Calculated properties

1. hcp Ru (202̄1)[12̄10] symmetric tilt grain boundary containing Cu, substituting for Ru 2.4 Å from the boundary plane, one solute atom per 0.72 nm²: DFT-r2SCAN (remark: this method missed its lab check) dopant or impurity segregation energy, bulk Ru substitutional site as zero (negative if trapped) -0.09 eV